Computed values

- amorphous In-Ga-Zn-O (In:Ga:Zn = 3:1:1), O atom (bonded to 2 In and 2 Zn; 2.51 Å from the defect) at an O vacancy with one H 2.9 Å away (charge -1; as H on metal; the missing O was bonded to 2 In, 1 Ga and 1 Zn; the metals nearest to the vacant site are In at 1.4 Å, Ga at 1.7 Å, In at 2.5 Å, Zn at 2.5 Å and In at 3.6 Å): LAK on r2SCAN geometries (remark: such values missed their lab check; a learned potential made the glass; metals trap two of the electrons, and in HSE06 such forms are almost never as stable as charge +1) ¹⁷O quadrupole coupling C_Q (eQV_zz/h) 1.94 MHz
- Al–N bond breaking mediated by two HF in the AlN model compound Al(OH)₂(H₂O)-NHAl(OH)₂(H₂O) in water, 3 further explicit waters, etchant at 1 mol/L, its parts already together, a path on which the metal first binds the new group: ωB97M-V/C-PCM//B3LYP-D4 (remark: this method missed its lab check; includes the metal's uptake of water; the metal may hold too few waters; forms with a further bridge, which can be much lower, were left out) reactant-complex free energy at 25 °C, referenced to the free reactants -48.9 kJ mol⁻¹, Gibbs free energy of the first transition state (Al-F bond formation) relative to the separated reactants at 25 °C -25.1 kJ mol⁻¹, free energy of intermediate 1 (bond not yet cleaved, new ligand other than water bound to the metal) at 25 °C with respect to the separated reactants -89.5 kJ mol⁻¹, Gibbs free energy of TS2 (Al–F bond formation) relative to the separated reactants at 25 °C -45.7 kJ mol⁻¹, product-complex free energy at 25 °C, referenced to the free reactants -156.4 kJ mol⁻¹
- wurtzite AlN, defect pair of a boron-on-aluminum substitution and a magnesium-on-aluminum substitution, charge +1, Cs symmetry, local vibrational mode: the 2nd highest of 2: HSE06 at r2SCAN's lattice (remark: may lie within the host's longitudinal optical band) harmonic frequency ω 972 1/cm
- one Co atom on free-standing monolayer 1T-PtSe2 with one Pt vacancy: RPBE on r2SCAN+rVV10 geometries (remark: the same calculation in r2SCAN+rVV10 missed its lab check; the top is a crossing of two electronic states) energy change from an adatom on the pristine sheet to the transition state for crossing the sheet 0.02 eV
- In-Zn-O in the amorphous phase (In:Zn at. ratio 5:1), In atom (bonded to 5 O at 2.08 to 2.34 Å), defect-free, quenched sample 6: LAK on r2SCAN geometries (remark: such values missed their lab check, which had only other elements; a learned potential made the glass) C_Q(¹¹⁵In) 144 MHz
- HfO₂ with the monoclinic P21/c structure and dual cation substitution by Sc (12.5%) and W (6.25%), stress-free, one quasi-random Hf26Sc4W2O64 cell: LDA (remark: not checked against measurements) shortest cell edge in the pseudocubic setting 5.031 angstrom, second-longest pseudocubic lattice parameter 5.125 angstrom, max(apc, bpc, cpc) 5.191 angstrom
- m-HfO₂(1̄11)-supported Nb_6 cluster (bare support), unreacted with the surface: HSE06+D3(BJ)//r2SCAN+rVV10 (remark: the same calculation in r2SCAN+rVV10 missed its lab check; the flat form isn't level) ΔE(upright or heaped − flat-lying) -0.95 eV
- GaAl₃P₄ (P4̄3m), rhenium-on-gallium substitution, an ordered alloy: r²SCAN minimum Re–P interatomic distance in charge state -1 2.33 angstrom, Re dopant offset from the lattice site at q = -1 0.07 angstrom
- hexagonal BN, defect pair of a boron antisite on the nitrogen site and a nitrogen antisite on the boron site, at the measured lattice, charge 0, C1 but nearly Cs symmetry: PBEsol shortest B–N bond length at the defect (96-site supercell, single k-point) 1.348 angstrom
- HfSi₂ (Cmcm), mode I cleavage on (100), C49 structure, axes c < a < b, a cut that shares one atomic plane's atoms between the two sides, with 1 Hf and 1 Si per cell outermost on one side and 1 Hf and 3 Si per cell on the other: r²SCAN (remark: r2SCAN probably overstates the clean faces' magnetism; this cut was chosen for its relaxed work, and a flat one may break fewer bonds) unrelaxed separation energy at an opening displacement of 1.4 Å 2.930 J/m², unrelaxed separation energy at an opening displacement of 1.9 Å 3.558 J/m², unrelaxed separation energy at an opening displacement of 2.6 Å 3.968 J/m², unrelaxed separation energy at an opening displacement of 3.6 Å 4.222 J/m², ideal work of separation (rigid, fully separated) 4.422 J/m²
- alpha-Al₂O₃ (R3̄c), defect pair of an yttrium-on-aluminum substitution and a zirconium-on-aluminum substitution, charge -1, spin 1, about C1 symmetry, nucleus: Al with 6 O at 1.84 to 2.02 Å, 3.55 Å from the atom with the most spin: PBEsol on HSE06 geometries (remark: the isotropic part lacks core polarization) ²⁷Al Fermi contact coupling A_iso 13.1 MHz, axial part b of the aluminum-27 hyperfine interaction (A∥ = A_iso + 2b) 0.65 MHz
- the gas-phase protolysis SnH3(CH3) + H2 → SnH4 + CH4: PBE0-D3(BJ)//ωB97X-D3(BJ) molar reaction enthalpy ΔrH at T = 298 K -36.8 kJ mol⁻¹